CoCO₃ (space group R3̄c, #167) by optB88-vdW (remark: in its own antiferromagnetic order) => magnetic moment per atom 0.00 μB/atom